Compound  Space group  Functional  Compression modulus [GPa]  experiment
MgZr₃O₄N₂  P1, No. 1  r²SCAN  178  -
Mn₇Fe₁₆O₃₂ (manganese iron oxide)  P-1, No. 2  r2SCAN+U  161  -
LiCoMnO₄ (lithium cobalt manganese oxide)  P4₁22, No. 91  r2SCAN+U  159  -
TiV2O4  P2/m  r2SCAN+U  142  -
Ni₃CuGe₃Si  Pm, No. 6  r2SCAN+rVV10  139  -
zincblende Ge₀.₅Si₀.₅  F-43m, No. 216  r²SCAN  84  -
NaCa₂Se (sodium calcium selenide)  P4/nmm, No. 129  r²SCAN  21  -
Zn₃Si₇P₆  I-43m, No. 217  LAK  93  -
VMn2  P-3m1  r²SCAN  94  -
LiAl2O3F  R-3m  r²SCAN  145  -
TmFeRh₂ intermetallic  Fm-3m, No. 225  r²SCAN  157  -
YTiO3  Cc  r2SCAN+U  145  YTiO3 (GdFeO3-type perovskite, Pnma): bulk modulus = 163 GPa (isothermal, from high-pressure compression)
In₂CrO₅ (indium chromium oxide)  Pnma, No. 62  r2SCAN+U  192  -
Tb₂Er₂Fe₂NiCuC₄  P-4m2, No. 115  r²SCAN  130  -
V3SiC2  P63/mmc  r²SCAN  237  -
V₃Ni₂₀B₆ (vanadium nickel boride)  Fm-3m, No. 225  r²SCAN  257  -